Y6Bi5Te7 [Pmm2]
functional: r2SCAN+rVV10, from the Fermi surface
average plasma frequency ω_p: 3.62 eV

TiP2O7 [Pa-3]
functional: r²SCAN
bulk modulus B: 135 GPa